{"formula": "4H-SiC with SiO2 films on its polar faces (model 4)", "case": "C atom (bonded to 1 C at 1.53 Å and 3 Si at 1.98 to 1.99 Å; 1.6 Å from the defect's centre; 3.2 Å into the 4H-SiC from the interface at the C face (000-1) of 4H-SiC) at a Si vacancy (charge +2; 3.9 Å into the 4H-SiC from the interface at the C face (000-1) of 4H-SiC) in a stack", "xc": "HSE06 ΔSCF", "remark": "atoms' shifts narrowly missed their lab check; one small model of the interface; atoms move off their sites", "C 1s XPS peak shift toward higher binding energy relative to the mean line inside defect-free 4H-SiC [eV]": 2.04}
{"formula": "bare W(110) surface", "case": "C atom (in C4H10AlO; bonded to H, O and 2 C) of reacted AlMe2(OiPr) (split into C4H10AlO (on W) and CH3 (on W)), 0.88 nm⁻² coverage", "xc": "r2SCAN ΔSCF on r2SCAN+rVV10 geometries", "remark": "not checked against measurements; other products may be lower", "core-level C 1s binding-energy shift (relative to C bonded to H, O and 2 C in gaseous AlMe2(OiPr), after adding the adsorbate-free surface's work function) [eV]": -0.38, "initial-state part of the C 1s shift (relative to C bonded to H, O and 2 C in gaseous AlMe2(OiPr), after adding the adsorbate-free surface's work function) [eV]": 1.69, "final-state (screening) part of the C 1s shift (relative to C bonded to H, O and 2 C in gaseous AlMe2(OiPr), after adding the adsorbate-free surface's work function) [eV]": -2.07}
{"formula": "bare NiAl(110)", "case": "C atom (bonded to 2 H, C and Al, and to Al of the surface) of intact adsorbed AlEt3, coverage 1.08 per nm²", "xc": "r2SCAN ΔSCF on r2SCAN+rVV10 geometries", "remark": "not checked against measurements", "core-level C 1s binding-energy shift (relative to C bonded to 2 H, C and Al in gaseous AlEt3, after adding the adsorbate-free surface's work function) [eV]": -1.03, "initial-state part of the C 1s shift (relative to C bonded to 2 H, C and Al in gaseous AlEt3, after adding the adsorbate-free surface's work function) [eV]": 1.56, "final-state (screening) part of the C 1s shift (relative to C bonded to 2 H, C and Al in gaseous AlEt3, after adding the adsorbate-free surface's work function) [eV]": -2.59}
{"formula": "Si (elemental silicon)", "case": "C_Si–O_i pair, charge 0, atom: C with 4 Si at 1.95 to 2.03 Å, part of the defect", "xc": "r2SCAN ΔSCF", "remark": "such values missed their lab check; one k-point can split like atoms by about 0.3 eV", "C 1s BE shift referenced to the carbon-on-silicon defect with charge 0 [eV]": -0.19, "initial-state C 1s binding-energy shift with respect to the C_Si defect with charge 0 [eV]": -0.28, "final-state component of the C 1s CLS (vs. C_Si with q = 0) [eV]": 0.09}
{"formula": "α-cristobalite SiO2(101) slab with single (Q3) silanols at a coverage of 4.9 nm⁻²", "case": "C atom (in C3H7Cl2Si; bonded to 3 H and C) of the adsorbed product of the step O-H* + Si(nPr)Cl3 → O-Si(nPr)Cl2* + HCl, 0.61 nm⁻² coverage", "xc": "HSE06 ΔSCF on r2SCAN+rVV10 geometries", "remark": "not checked against measurements; the product may have lower forms", "core-level C 1s binding-energy shift (relative to C bonded to 3 H and C in gaseous Si(nPr)Cl3) [eV]": -0.64}
{"formula": "clean RuAl(110)", "case": "C atom (in C14H17Ru; bonded to 3 C and Ru; one of 2 alike) of reacted Ru(EtCp)2 (split into C14H17Ru (on Al and Ru) and H (on Ru)), 1.00 nm⁻² coverage", "xc": "r2SCAN ΔSCF on r2SCAN+rVV10 geometries", "remark": "not checked against measurements; other products may be lower", "core-level C 1s binding-energy shift (relative to C bonded to 3 C and Ru in gaseous Ru(EtCp)2, after adding the adsorbate-free surface's work function) [eV]": -0.56, "initial-state part of the C 1s shift (relative to C bonded to 3 C and Ru in gaseous Ru(EtCp)2, after adding the adsorbate-free surface's work function) [eV]": 1.46, "final-state (screening) part of the C 1s shift (relative to C bonded to 3 C and Ru in gaseous Ru(EtCp)2, after adding the adsorbate-free surface's work function) [eV]": -2.02}
{"formula": "bare Rh(111)", "case": "C atom (bonded to H, C and S, and to Rh of the surface; one of 2 alike) of intact adsorbed thiophene, coverage 1.01 per nm²", "xc": "r2SCAN ΔSCF on r2SCAN+rVV10 geometries", "remark": "not checked against measurements; at best metastable, as a reacted form is lower", "core-level C 1s binding-energy shift (relative to C bonded to H, C and S in gaseous thiophene, after adding the adsorbate-free surface's work function) [eV]": -0.96, "initial-state part of the C 1s shift (relative to C bonded to H, C and S in gaseous thiophene, after adding the adsorbate-free surface's work function) [eV]": 1.92, "final-state (screening) part of the C 1s shift (relative to C bonded to H, C and S in gaseous thiophene, after adding the adsorbate-free surface's work function) [eV]": -2.88}
{"formula": "bare Ir(111) surface", "case": "C atom (in CH3Zn; bonded to 3 H and Zn) of reacted ZnMe2 (split into CH3Zn (on Ir) and CH3 (on Ir)), 0.98 nm⁻² coverage", "xc": "RPBE ΔSCF on r2SCAN+rVV10 geometries", "remark": "not checked against measurements; other products may be lower; a charge-transfer final state, so the main line may lie higher", "core-level C 1s binding-energy shift (relative to C bonded to 3 H and Zn in gaseous ZnMe2, after adding the adsorbate-free surface's work function) [eV]": -1.45}
{"formula": "bare monoclinic-phase HfO2 (-111) substrate", "case": "C atom (in C6H18HfN3; bonded to 3 H and N; one of 6 alike) of the adsorbed product of the step Hf(NMe2)4 → Hf(NMe2)3* + NMe2*, 0.76 nm⁻² coverage", "xc": "r2SCAN ΔSCF on r2SCAN+rVV10 geometries", "remark": "not checked against measurements; the product may have lower forms", "C 1s BE shift from C attached to 3 H and one N in TDMAHf vapor [eV]": 0.00, "C 1s core-level shift in the initial-state approximation, referenced to C bonded to 3 H and N in gas-phase Hf[N(CH3)2]4 [eV]": 0.88, "screening component of ΔEB(C 1s) vs. C bound to 3 H and N in TDMAH vapor [eV]": -0.88}
{"formula": "Mo(110)-(2×1) with 0.5 ML of O in threefold hollow sites", "case": "C atom (bonded to H and 2 C; C-C 1.37 to 1.44 Å; one of 2 alike) of intact adsorbed MgCp2, 0.89 nm⁻² coverage", "xc": "r2SCAN ΔSCF on r2SCAN+rVV10 geometries", "remark": "not checked against measurements; partly dissociated, with a bond stretched by over 18%", "core-level C 1s binding-energy shift (relative to C bonded to H, 2 C and Mg in gaseous MgCp2, after adding the adsorbate-free surface's work function) [eV]": -0.88, "initial-state part of the C 1s shift (relative to C bonded to H, 2 C and Mg in gaseous MgCp2, after adding the adsorbate-free surface's work function) [eV]": 1.28, "final-state (screening) part of the C 1s shift (relative to C bonded to H, 2 C and Mg in gaseous MgCp2, after adding the adsorbate-free surface's work function) [eV]": -2.16}
{"formula": "amorphous Al2O3 bearing 7.2 OH groups per square nanometer", "case": "C atom (bonded to 2 H and 2 C; one of 2 alike) of intact adsorbed BuNH2, 0.90 nm⁻² coverage", "xc": "r2SCAN ΔSCF on r2SCAN+rVV10 geometries", "remark": "not checked against measurements; one small patch, and a learned potential made the glass; the surface is metastable, as it has a lower form", "core-level C 1s binding-energy shift (relative to C bonded to 2 H and 2 C in gaseous BuNH2, 1.52 and 1.52 Å from its heavy neighbours) [eV]": -0.21, "initial-state part of the C 1s shift (relative to C bonded to 2 H and 2 C in gaseous BuNH2, 1.52 and 1.52 Å from its heavy neighbours) [eV]": 0.62, "final-state (screening) part of the C 1s shift (relative to C bonded to 2 H and 2 C in gaseous BuNH2, 1.52 and 1.52 Å from its heavy neighbours) [eV]": -0.83}
{"formula": "uncovered (111) face of CoSi2 with a terminal silicon–cobalt–silicon trilayer", "case": "C atom (bonded to 3 H and N; one of 4 alike) of intact adsorbed SiH2(NMe2)2, 0.91 nm⁻² coverage", "xc": "PBEsol ΔSCF on r2SCAN+rVV10 geometries", "remark": "not checked against measurements; partly dissociated, with a bond stretched by over 18%", "core-level C 1s binding-energy shift (relative to C bonded to 3 H and N in gaseous SiH2(NMe2)2, after adding the adsorbate-free surface's work function) [eV]": -0.77}